Rb2AuCuO2 in C2/m was studied in PBEsol, where its electron effective mass equals 1.04 m₀.
Fe2PtMn9 in P4/mmm (uniaxially strained by +1.5% along [100]) was studied in LDA, where its volume per atom equals 10.5 Å3/atom.
Ge2SbInTe5 in P3m1 was studied in rVV10, where its volume per atom equals 31.3 Å3/atom.
LaAl2C in P6222 was studied in MACE-MPA-0 (machine-learned potential), where its elastic tensor component C44 equals 18.37 GPa and its Poisson's ratio (Hill) equals 0.425.